First-principles data

Q: What does DD-PBE0 on HSE06 geometries give for a nearest-neighbor V(O)–Nb(Zr) pair in monoclinic ZrO₂ (P2₁/c) (charge -2, spin 1/2, on the O site with 4 Zr at a mean 2.21 Å, about C1 symmetry, nucleus: Zr with 6 O at 2.08 to 2.26 Å, 3.2 Å from the atom with the most spin) (remark: not checked against measurements)?
A: The e²qQ/h (⁹¹Zr) is -27.8 MHz.